* non-crystalline In–Ga–Zn oxide with [In]:[Ga]:[Zn] = 2:3:1, O atom (bonded to 2 Ga and 2 Zn at 1.88 to 2.06 Å), no defects, quench #5: HSE06 on r2SCAN geometries (remark: such values missed their lab check; a learned potential made the glass) ¹⁷O quadrupole coupling constant (C_Q) 1.45 MHz
* non-crystalline In–Ga–Zn oxide with [In]:[Ga]:[Zn] = 1:1:4, O atom (bonded to 1 In, 1 Ga and 2 Zn; 3.43 Å from the defect) at an O vacancy (charge +2; the missing O was bonded to 4 Zn; nearest metals Zn at 1.9 Å, Zn at 2.0 Å, Zn at 2.2 Å, Zn at 2.5 Å and Zn at 3.4 Å): DFT (r2SCAN) (remark: such values missed their lab check; a learned potential made the glass; includes a lasting rearrangement of the glass) ¹⁷O quadrupole coupling constant (C_Q) 2.35 MHz, quadrupolar asymmetry 0.87
* amorphous Ga-Zn oxide (Ga:Zn = 1:1), O atom (bonded to 1 Ga and 2 Zn; 3.98 Å from the defect) at an O vacancy (charge +2; the missing O was bonded to 2 Ga and 1 Zn; nearest metals Ga at 1.8 Å, Zn at 2.5 Å, Ga at 2.6 Å, Ga at 2.7 Å and Ga at 3.4 Å): HSE06 on r2SCAN geometries (remark: such values missed their lab check; a learned potential made the glass; includes a lasting rearrangement of the glass) ¹⁷O quadrupole coupling constant (C_Q) -4.72 MHz
* amorphous In-Ga-Zn oxide (In:Ga:Zn = 1:1:2), O atom (bonded to 2 In and 2 Zn; 3.06 Å from the defect) at interstitial H (charge -1; as H on metal; nearest metals Zn at 1.6 Å, Zn at 1.9 Å, Ga at 2.5 Å, Zn at 2.6 Å and Ga at 3.0 Å): DFT (r2SCAN) (remark: such values missed their lab check; a learned potential made the glass; usually not the lowest form at this charge; the sign means little, as η is near 1) ¹⁷O quadrupole coupling constant (C_Q) -3.11 MHz, quadrupolar asymmetry 0.96
* non-crystalline In–Ga–Zn oxide with [In]:[Ga]:[Zn] = 3:2:1, O atom (bonded to 3 In and 1 Zn; 3.24 Å from the defect) at interstitial H (charge -1; as a hydroxyl; nearest metals Ga at 2.4 Å, Ga at 2.5 Å, Zn at 2.5 Å, In at 2.7 Å and In at 2.7 Å): LAK on r2SCAN geometries (remark: such values missed their lab check; a learned potential made the glass; it may ionize in a larger cell; metals trap two of the electrons, and in HSE06 such forms are almost never as stable as charge +1) ¹⁷O quadrupole coupling constant (C_Q) 2.03 MHz
* amorphous oxide of Ga and Zn in the atomic ratio 5:1, O atom (bonded to 2 Ga and 2 Zn at 1.88 to 2.09 Å), no defects, quench #3: HSE06 on r2SCAN geometries (remark: such values missed their lab check; a learned potential made the glass) ¹⁷O quadrupole coupling constant (C_Q) 2.09 MHz
* amorphous oxide of In and Ga in the atomic ratio 3:1, O atom (bonded to 3 In and 1 Ga; 2.73 Å from the defect) at an O vacancy holding two H (charge +2; as one H on metal and a hydroxyl; the missing O was bonded to 3 In and 1 Ga; nearest metals Ga at 2.0 Å, In at 2.1 Å, In at 2.2 Å, In at 2.4 Å and In at 3.6 Å): LAK on r2SCAN geometries (remark: such values missed their lab check; a learned potential made the glass) ¹⁷O quadrupole coupling constant (C_Q) -2.46 MHz
* non-crystalline In–Ga–Zn oxide with [In]:[Ga]:[Zn] = 10:1:1, O atom (bonded to 4 In at 2.12 to 2.24 Å) (the higher in coupling of 2 such), no defects, quench #5: DFT (r2SCAN) (remark: such values missed their lab check; a learned potential made the glass) ¹⁷O quadrupole coupling constant (C_Q) 1.76 MHz, quadrupolar asymmetry 0.39
* amorphous oxide of In and Zn in the atomic ratio 5:1, O atom (bonded to 4 In; 3.58 Å from the defect) at interstitial H (charge +1; as a hydroxyl; nearest metals Zn at 2.5 Å, Zn at 2.5 Å, In at 2.7 Å, In at 2.7 Å and In at 2.8 Å): DFT (r2SCAN) (remark: such values missed their lab check; a learned potential made the glass; the sign means little, as η is near 1) ¹⁷O quadrupole coupling constant (C_Q) 1.02 MHz, quadrupolar asymmetry 0.96
* non-crystalline In–Ga–Zn oxide with [In]:[Ga]:[Zn] = 1:4:1, O atom (bonded to 3 Ga; 3.71 Å from the defect) at an O vacancy holding one H (charge -1; as H on metal; the missing O was bonded to 1 In, 2 Ga and 1 Zn; nearest metals Zn at 2.1 Å, In at 2.2 Å, Ga at 2.2 Å, Ga at 2.8 Å and Zn at 3.1 Å): HSE06 on r2SCAN geometries (remark: such values missed their lab check; a learned potential made the glass; it may ionize in a larger cell; metals trap two of the electrons, and in HSE06 such forms are almost never as stable as charge +1) ¹⁷O quadrupole coupling constant (C_Q) 2.57 MHz
* non-crystalline In–Ga–Zn oxide with [In]:[Ga]:[Zn] = 4:1:1, O atom (bonded to 3 In and 1 Zn; 3.00 Å from the defect) at an O vacancy (charge 0; the missing O was bonded to 3 In and 2 Zn; nearest metals In at 1.5 Å, In at 2.3 Å, In at 2.4 Å, Zn at 2.4 Å and Zn at 2.5 Å): HSE06 on r2SCAN geometries (remark: such values missed their lab check; a learned potential made the glass) ¹⁷O quadrupole coupling constant (C_Q) -1.87 MHz
* amorphous-phase Ga2O3, O atom (bonded to 3 Ga; 2.53 Å from the defect) at interstitial H (charge -1; as H on metal; nearest metals Ga at 1.6 Å, Ga at 1.8 Å, Ga at 2.8 Å, Ga at 2.9 Å and Ga at 3.0 Å): DFT (r2SCAN) (remark: such values missed their lab check; a learned potential made the glass; usually not the lowest form at this charge) ¹⁷O quadrupole coupling constant (C_Q) 5.34 MHz, quadrupolar asymmetry 0.47
* amorphous oxide of In and Ga in the atomic ratio 2:1, O atom (bonded to 2 In and 1 Ga; 3.77 Å from the defect) at interstitial H (charge -1; as a hydroxyl; nearest metals Ga at 2.5 Å, In at 2.5 Å, In at 2.9 Å, In at 2.9 Å and Ga at 2.9 Å): DFT (r2SCAN) (remark: such values missed their lab check; a learned potential made the glass; metals trap two of the electrons, and in HSE06 such forms are almost never as stable as charge +1; includes a lasting rearrangement of the glass) ¹⁷O quadrupole coupling constant (C_Q) 5.07 MHz, quadrupolar asymmetry 0.47
* amorphous Ga-Zn oxide (Ga:Zn = 1:5), O atom (bonded to 1 Ga and 2 Zn; 3.36 Å from the defect) at an O vacancy holding one H (charge -1; as H on metal; the missing O was bonded to 4 Zn; nearest metals Zn at 1.6 Å, Zn at 1.8 Å, Zn at 1.8 Å, Zn at 2.5 Å and Zn at 3.4 Å): DFT (r2SCAN) (remark: such values missed their lab check; a learned potential made the glass; metals trap two of the electrons, and in HSE06 such forms are almost never as stable as charge +1) ¹⁷O quadrupole coupling constant (C_Q) 4.34 MHz, quadrupolar asymmetry 0.71
* amorphous oxide of In and Zn in the atomic ratio 1:1, O atom (bonded to 4 In; 3.56 Å from the defect) at an O vacancy (charge +2; the missing O was bonded to 2 In and 2 Zn; nearest metals Zn at 2.1 Å, In at 2.3 Å, Zn at 2.5 Å, In at 3.0 Å and In at 3.6 Å): DFT (r2SCAN) (remark: such values missed their lab check; a learned potential made the glass; includes a lasting rearrangement of the glass) ¹⁷O quadrupole coupling constant (C_Q) 2.25 MHz, quadrupolar asymmetry 0.69
* non-crystalline In–Ga–Zn oxide with [In]:[Ga]:[Zn] = 2:1:2, O atom (of a hydroxyl; neighbours Ga at 1.98 Å (which has 4 O), In at 2.24 Å (5 O), In at 2.31 Å (6 O); H at 1.031 Å; 1.03 Å from the defect) at interstitial H (charge +1; as a hydroxyl; nearest metals In at 2.6 Å, In at 2.7 Å, Ga at 2.7 Å, In at 2.8 Å and In at 3.0 Å): LAK on r2SCAN geometries (remark: such values missed their lab check; a learned potential made the glass; the sign means little, as η is near 1) ¹⁷O quadrupole coupling constant (C_Q) -3.11 MHz, quadrupolar asymmetry 0.81
* amorphous InGaZnO4 of low density (5.53 g/cm³), O atom (bonded to 2 In, 1 Ga and 1 Zn; 3.23 Å from the defect) at an O vacancy with one H 4.3 Å away (charge +1; as H on metal; the missing O was bonded to 3 Ga and 1 Zn; the metals nearest to the vacant site are Ga at 2.1 Å, Zn at 2.2 Å, Ga at 2.4 Å, Ga at 2.5 Å and Ga at 3.1 Å): DFT (r2SCAN) (remark: such values missed their lab check; a learned potential made the glass; the structure isn't a minimum in HSE06) ¹⁷O quadrupole coupling constant (C_Q) 3.54 MHz, quadrupolar asymmetry 0.88
* non-crystalline In–Ga–Zn oxide with [In]:[Ga]:[Zn] = 5:1:3, O atom (bonded to 2 In and 2 Zn; 3.43 Å from the defect) at an O vacancy holding one H (charge -1; as H on metal; the missing O was bonded to 2 In and 2 Zn; nearest metals Zn at 1.7 Å, Zn at 2.0 Å, In at 2.3 Å, In at 2.4 Å and Ga at 3.5 Å): LAK on r2SCAN geometries (remark: such values missed their lab check; a learned potential made the glass; it may ionize in a larger cell; metals trap two of the electrons, and in HSE06 such forms are almost never as stable as charge +1) ¹⁷O quadrupole coupling constant (C_Q) 1.32 MHz
* amorphous In-Ga-Zn oxide (In:Ga:Zn = 1:3:6), O atom (bonded to 1 Ga and 3 Zn; 3.64 Å from the defect) at an O vacancy (charge 0; the missing O was bonded to 1 Ga and 3 Zn; nearest metals Ga at 1.6 Å, Zn at 1.6 Å, Zn at 2.1 Å, Zn at 2.4 Å and Ga at 3.4 Å): LAK on r2SCAN geometries (remark: such values missed their lab check; a learned potential made the glass) ¹⁷O quadrupole coupling constant (C_Q) 2.21 MHz
* amorphous In-Ga-Zn oxide (In:Ga:Zn = 5:1:6), O atom (bonded to 2 In and 1 Zn; to 3 In and 1 Zn without the defect; 2.94 Å from the defect) at an O vacancy holding one H (charge +1; as H on metal; the missing O was bonded to 1 In and 2 Zn; nearest metals Zn at 1.9 Å, Zn at 2.0 Å, In at 2.3 Å, Zn at 2.8 Å and Zn at 3.1 Å): DFT (r2SCAN) (remark: such values missed their lab check; a learned potential made the glass; includes a lasting rearrangement of the glass) ¹⁷O quadrupole coupling constant (C_Q) 2.40 MHz, quadrupolar asymmetry 0.05
* amorphous oxide of In and Zn in the atomic ratio 2:1, O atom (neighbours In at 2.06 Å (which has 5 O), In at 2.17 Å (6 O), In at 2.20 Å (5 O), In at 2.27 Å (5 O); 2.39 Å from the defect) at an O vacancy holding one H (charge +1; as H on metal; the missing O was bonded to 4 In; nearest metals In at 1.9 Å, In at 2.1 Å, In at 2.4 Å, In at 2.6 Å and In at 3.3 Å): LAK on r2SCAN geometries (remark: such values missed their lab check; a learned potential made the glass) ¹⁷O quadrupole coupling constant (C_Q) 1.95 MHz, quadrupolar asymmetry 0.25
* amorphous In-Ga-Zn oxide (In:Ga:Zn = 1:3:2), O atom (bonded to 1 In and 2 Ga; 3.54 Å from the defect) at interstitial H (charge -1; as a hydroxyl; nearest metals Ga at 2.3 Å, Zn at 2.4 Å, Zn at 2.7 Å, In at 2.8 Å and Ga at 2.8 Å): LAK on r2SCAN geometries (remark: such values missed their lab check; a learned potential made the glass; metals trap two of the electrons, and in HSE06 such forms are almost never as stable as charge +1; includes a lasting rearrangement of the glass) ¹⁷O quadrupole coupling constant (C_Q) 4.21 MHz
* amorphous In-Ga-Zn oxide (In:Ga:Zn = 2:1:3), O atom (bonded to 1 In, 1 Ga and 1 Zn; 3.61 Å from the defect) at interstitial H (charge +1; as a hydroxyl; nearest metals Ga at 2.4 Å, In at 2.5 Å, Zn at 2.6 Å, Zn at 2.7 Å and In at 3.2 Å): DFT (r2SCAN) (remark: such values missed their lab check; a learned potential made the glass; includes a lasting rearrangement of the glass) ¹⁷O quadrupole coupling constant (C_Q) 4.82 MHz, quadrupolar asymmetry 0.48
* amorphous oxide of In and Ga in the atomic ratio 1:1, O atom (bonded to 2 In and 1 Ga; 3.96 Å from the defect) at an O vacancy (charge 0; the missing O was bonded to 3 Ga; nearest metals Ga at 1.5 Å, Ga at 1.6 Å, Ga at 2.4 Å, In at 3.4 Å and Ga at 3.4 Å): LAK on r2SCAN geometries (remark: such values missed their lab check; a learned potential made the glass) ¹⁷O quadrupole coupling constant (C_Q) 3.77 MHz
* amorphous In-Ga-Zn oxide (In:Ga:Zn = 1:2:1), O atom (bonded to 1 In and 2 Ga; to 3 Ga without the defect; 3.01 Å from the defect) at an O vacancy holding one H (charge +1; as H on metal; the missing O was bonded to 1 In and 2 Ga; nearest metals Ga at 1.8 Å, Ga at 2.2 Å, In at 3.3 Å, In at 3.4 Å and Ga at 3.5 Å): LAK on r2SCAN geometries (remark: such values missed their lab check; a learned potential made the glass) ¹⁷O quadrupole coupling constant (C_Q) 3.57 MHz
* amorphous oxide of Ga and Zn in the atomic ratio 2:1, O atom (bonded to 1 Ga and 2 Zn; 3.93 Å from the defect) at interstitial H (charge -1; as H on metal; nearest metals Ga at 1.6 Å, Zn at 2.1 Å, Zn at 2.8 Å, Ga at 2.9 Å and Zn at 3.5 Å): LAK on r2SCAN geometries (remark: such values missed their lab check; a learned potential made the glass; usually not the lowest form at this charge; includes a lasting rearrangement of the glass) ¹⁷O quadrupole coupling constant (C_Q) 5.12 MHz
* amorphous oxide of In and Ga in the atomic ratio 1:5, O atom (bonded to 3 Ga; 2.65 Å from the defect) at an O vacancy holding two H (charge 0; as two H on metals; the missing O was bonded to 3 Ga; nearest metals Ga at 1.9 Å, Ga at 1.9 Å, Ga at 2.1 Å, Ga at 3.1 Å and Ga at 3.6 Å): LAK on r2SCAN geometries (remark: such values missed their lab check; a learned potential made the glass) ¹⁷O quadrupole coupling constant (C_Q) 5.18 MHz
* non-crystalline In–Ga–Zn oxide with [In]:[Ga]:[Zn] = 2:1:1, O atom (bonded to 1 In, 2 Ga and 1 Zn; 3.10 Å from the defect) at an O vacancy with one H 2.1 Å away (charge -1; as H on metal; the missing O was bonded to 2 Ga and 1 Zn; the metals nearest to the vacant site are Ga at 1.6 Å, Zn at 1.9 Å, Ga at 1.9 Å, Ga at 2.7 Å and Zn at 3.4 Å): LAK on r2SCAN geometries (remark: such values missed their lab check; a learned potential made the glass; it may ionize in a larger cell; metals trap two of the electrons, and in HSE06 such forms are almost never as stable as charge +1) ¹⁷O quadrupole coupling constant (C_Q) -1.51 MHz
* amorphous In-Zn oxide (In:Zn = 1:5), O atom (bonded to 2 In and 2 Zn; 2.83 Å from the defect) at interstitial H (charge +1; as a hydroxyl; nearest metals Zn at 2.4 Å, Zn at 2.5 Å, Zn at 2.5 Å, Zn at 2.6 Å and Zn at 2.6 Å): LAK on r2SCAN geometries (remark: such values missed their lab check; a learned potential made the glass; includes a lasting rearrangement of the glass) ¹⁷O quadrupole coupling constant (C_Q) 3.57 MHz
* amorphous oxide of In and Ga in the atomic ratio 1:2, O atom (bonded to 1 In and 2 Ga; 2.61 Å from the defect) at an O vacancy holding one H (charge -1; as H on metal; the missing O was bonded to 2 In and 2 Ga; nearest metals In at 1.8 Å, Ga at 2.0 Å, In at 2.1 Å, Ga at 2.5 Å and Ga at 3.7 Å): LAK on r2SCAN geometries (remark: such values missed their lab check; a learned potential made the glass; metals trap two of the electrons, and in HSE06 such forms are almost never as stable as charge +1) ¹⁷O quadrupole coupling constant (C_Q) 5.10 MHz
* amorphous oxide of In and Zn in the atomic ratio 1:3, O atom (neighbours Zn at 1.90 Å (which has 4 O), Zn at 2.02 Å (4 O), Zn at 2.04 Å (4 O), In at 2.07 Å (5 O); 2.38 Å from the defect) at an O vacancy (charge +2; the missing O was bonded to 2 In and 2 Zn; nearest metals Zn at 2.3 Å, Zn at 2.4 Å, In at 2.5 Å, In at 2.6 Å and Zn at 2.9 Å): HSE06 on r2SCAN geometries (remark: such values missed their lab check; a learned potential made the glass) ¹⁷O quadrupole coupling constant (C_Q) -2.24 MHz, quadrupolar asymmetry 0.42
* non-crystalline In–Ga–Zn oxide with [In]:[Ga]:[Zn] = 4:2:3, O atom (bonded to 2 Ga and 1 Zn; 3.30 Å from the defect) at an O vacancy holding one H (charge -1; as H on metal; the missing O was bonded to 1 In, 1 Ga and 1 Zn; nearest metals Ga at 1.8 Å, Zn at 2.5 Å, In at 2.6 Å, Zn at 3.0 Å and In at 3.5 Å): HSE06 on r2SCAN geometries (remark: such values missed their lab check; a learned potential made the glass; it may ionize in a larger cell; metals trap two of the electrons, and in HSE06 such forms are almost never as stable as charge +1) ¹⁷O quadrupole coupling constant (C_Q) 4.69 MHz